Simulation summary

Calculations on Al on Zn's site next to N on O's site in InGaZnO4 (P2/m) (Ga and Zn ordered in rows, charge +1, spin 1/2, on the O site with 2 Ga and 2 Zn at a mean 2.03 Å, about Cs symmetry, nucleus: Zn with 4 O at 1.93 to 2.03 Å, 2.55 Å from the atom with the most spin) with DFT-HSE06 (remark: the isotropic part lacks core polarization) yield an isotropic ⁶⁷Zn hyperfine coupling a of -15.7 MHz and an axial ⁶⁷Zn hyperfine coupling b (A∥ = a + 2b) of 2.05 MHz.